First-principles data

* Ru3Ga in I4/mmm, (100) surface, 3.7 Å film: DFT-r2SCAN workfunction 4.75 eV
* rhombohedral Al4P3Sb in R3m: DFT-r2SCAN calculated highest occupied to lowest unoccupied eigenvalue gap 0.195 eV
* orthorhombic NbW intermetallic in Cmme, (010)-oriented surface, 4.6 Å film: DFT (LDA) density of electronic states g(E) within roughly 0.2 eV on either side of the Fermi level 1.200 states/eV per atom
* (001)-oriented cubic OSSn surface in P2_13, 11.5 Å film: DFT-PBE EA 5.17 eV
* ZrSnSe4 in Imma, neutral Se-on-Sn antisite, 24-atom cell, from the pure elements: DFT-PBEsol (remark: doubtful: it includes the strain energy of another functional's geometry) defect formation energy 1.27 eV
* L10 NiPt in P4/mmm: MACE-MPA-0 (machine-learned potential) mean atomic volume 13.4 Å³ per atom
* zinc-blende AlP: PET-MAD-S 1.6+D3(BJ) (machine-learned potential) mean atomic volume 20.2 Å³ per atom
* Si4Ge3C in P-43m: DFT (LDA) unit cell dimension a 5.195 angstrom
* 2H-SSeW, Cl substitutional on Se (ClSe), 1 in 8: DFT (LDA) (remark: doubtful: it includes the strain energy of another functional's geometry) substitution energy E_sub 0.72 eV
* monoclinic hafnium titanium vanadium oxide Hf2TiVO8 in Pm, Nb substitutional on Hf (Nb_Hf) (site 2 of 2), 1 in 4: DFT-PBE unit cell dimension a 6.286 angstrom, cell parameter along the b axis 3.936 angstrom, unit-cell parameter c 9.000 angstrom, mean dopant–neighbour distance over the 5 closest atoms 1.946 angstrom, atomic volume change ΔΩ/Ω_0 -0.125 %
* trigonal gallium aluminum nitride Ga3AlN4 in P3m1, neutral Al vacancy (VAl), 32-atom cell, from the pure elements: DFT-PBE (remark: doubtful) defect formation energy 8.72 eV
* trigonal hafnium titanium nitride HfTiN2 in P-3m1: DFT-PBEsol density of electronic states g(E) within roughly 0.2 eV on either side of the Fermi level 0.405 states/eV per atom, average v_F 4.365 10⁵ m/s
* (110)-oriented chalcopyrite CuGaSe2 surface, 8.1 Å film: DFT-PBE calculated lowest direct bandgap 0.995 eV; vs experiment: bulk CuGaSe2 (chalcopyrite, I-42d): band gap = 1.7 eV (direct)
* CuPt-ordered AsIn2Sb, Zn substitutional on In (ZnIn) (next to 3 As and 1 Sb), 1 in 14: DFT-PBE (remark: doubtful) density of electronic states g(E) within roughly 0.4 eV on either side of the Fermi level 0.141 states/eV per atom
* SbInSeTe2, neutral Te vacancy (next to 3 Sb) in a sheet, 35-atom cell: DFT-HSE06 (remark: doubtful) EA 4.32 eV
* (11-20)-oriented CuPt-ordered GaInP2 surface in R3m, 4.1 Å film: DFT-PBE calculated energy gap 1.91 eV; vs experiment: bulk GaInP2 (CuPt-ordered, R3m): band gap = 1.8 eV (298 K, approximate, spontaneously ordered sample)